DFT-PBEsol run on HgZnSSe (R3m) (remark: without LO-TO splitting) finished: highest phonon wavenumber at q = 0 (without LO–TO splitting) = 294 1/cm